Computed values

HfCl4/TaC(100) adsorption system with a bare substrate, coverage 0.78 × 10¹⁴ cm⁻², molecular state
functional: vdW-DF2
d_min(Hf_ads-C_surf): 2.10 Å